DFT results

| Crystal | Symmetry | System | Method | Remark | Result |
|---|---|---|---|---|---|
| orthorhombic Co2Pd | Cmcm, No. 63 | no spin | GGA-PBEsol | - | DOS within ~0.2 eV of E_F 2.857 states/eV per atom; energy relative to the ferromagnetically initialized state 325.3 meV per Co atom |
| Cr2AlB2 MAB phase | - | - | r²SCAN+rVV10 | - | DOS within ~0.2 eV of E_F 0.483 states/eV per atom |
| rhombohedral MnCoSn2O6 | R3, No. 146 | -3% biaxial strain in the (0001) plane | GGA-PBE | not the ground state | DOS within ~0.2 eV of E_F 0.283 states/eV per atom; spin polarisation in the vicinity of the Fermi level 15.34 %; maximum spin magnetic moment on a single atom 4.373 μ_B; strain energy 20.89 meV atom⁻¹; average in-plane stress (tensile positive) -9.116 GPa |
| hexagonal Sc2AlP3 | P-6m2, No. 187 | - | MS2 | - | DOS within ~0.2 eV of E_F 0.154 states/eV per atom |
| orthorhombic RuNiCo | Imm2, No. 44 | - | GGA-PBEsol | - | DOS within ~0.2 eV of E_F 1.307 states/eV per atom; Fermi velocity averaged over the Fermi surface 2.409 10⁵ m/s |
| tetragonal YB2C2 | P4/mbm, No. 127 | - | r²SCAN | - | DOS within ~0.2 eV of E_F 0.173 states/eV per atom |
| rhombohedral ordered Cd0.8Zn0.2O | R-3m, No. 166 | -0.8% biaxial strain in the (0001) plane | LDA | doubtful | DOS within ~0.2 eV of E_F 0.032 states/eV per atom |
| orthorhombic MgSc2V2Cd | Cmmm, No. 65 | +1.6% biaxial strain in the (001) plane | LAK | - | DOS within ~0.2 eV of E_F 0.469 states/eV per atom |
| monoclinic W3Ge2Si4 | Cm, No. 8 | at 2 GPa | LDA | - | DOS within ~0.2 eV of E_F 0.127 states/eV per atom |
| tetragonal AlVAs2Br2 | I-4m2, No. 119 | +3% biaxial strain in the (001) plane | r²SCAN | doubtful | DOS within ~0.2 eV of E_F 1.100 states/eV per atom |
| delta-TiH2 | Fm-3m | - | LDA | - | DOS within ~0.2 eV of E_F 0.582 states/eV per atom; Fermi velocity averaged over the Fermi surface 1.915 10⁵ m/s |
| tetragonal In3O4Br | P4/mmm, No. 123 | at 8 GPa | PBE+D3(BJ) | doubtful | DOS within ~0.2 eV of E_F 0.204 states/eV per atom |